| Formula | Space group | Case | Method | Remark | EA (DD-RSH-CAM) [eV] | Ionisation potential of the most stable crystal face calculated with DD-RSH-CAM [eV] |
|---|---|---|---|---|---|---|
| Ga2InN3 (310) surface | Cmc21 | - | DD-RSH-CAM, as a correction to r2SCAN+rVV10 | about 0.4 eV more on a face of like energy | 3.85 | 6.33 |
| Bi2SnTe4 | R-3m | (0001) surface | DD-RSH-CAM, as a correction to r2SCAN+rVV10 | - | 4.34 | 4.86 |
| ordered Ga0.75Al0.25N (001) surface | Pm | - | DD-RSH-CAM, as a correction to r2SCAN+rVV10 | - | 2.54 | 6.85 |
| B3O6Sb (20-1) surface | C2 | - | DD-RSH-CAM, as a correction to r2SCAN | - | 2.29 | 9.31 |
| α-germanium nitride (0001) surface | - | - | DD-RSH-CAM, as a correction to r2SCAN | about 0.3 eV less on a face of like energy | 3.43 | 7.98 |
| LiAlTe2 | I-42d | (101) surface | DD-RSH-CAM, as a correction to r2SCAN | - | 2.58 | 6.18 |
| tin sesquioxide (Sn2O3) | R-3 | (0001) face | DD-RSH-CAM, as a correction to r2SCAN+rVV10 | - | 2.03 | 5.90 |
| CaI2N2Sr3 (31-1) surface | Cm | - | DD-RSH-CAM, as a correction to r2SCAN | - | 1.20 | 4.67 |
| BeHgP4Si2 (100) surface | I-4 | - | DD-RSH-CAM, as a correction to r2SCAN | - | 3.81 | 5.69 |
| C2CaN2Se2 (001) surface | C2/c | - | DD-RSH-CAM, as a correction to r2SCAN | - | 2.61 | 7.90 |
| Ca3In2O6 (101) surface | I4/mmm | - | DD-RSH-CAM, as a correction to r2SCAN | the crystal distorts in a learned potential | 2.06 | 5.66 |
| CaSe2Zn (010) surface | Pmn21 | - | DD-RSH-CAM, as a correction to r2SCAN+rVV10 | about 2.3 eV more on a face of like energy | 1.32 | 4.35 |